With r2SCAN+U, we obtain for monoclinic NaNpGeO5 [C2/c] an electrons per atom (filled shells, Np 6d) of 1.5, a band centre from the valence band top (filled shells, Np 6d) of -3.82 eV, an electrons per atom (filled shells, Np 5f) of 3.6, a band centre from the valence band top (filled shells, Np 5f) of -1.43 eV, an electrons per atom (filled shells, Ge 4s) of 0.6 and a band centre from the valence band top (filled shells, Ge 4s) of -7.58 eV.
Calculations on trigonal PdAuBi2 [P-3m1] with r²SCAN yield an electrons per atom (filled shells, Bi 6p) of 3.2 and a band centre from the Fermi level (filled shells, Bi 6p) of -3.16 eV.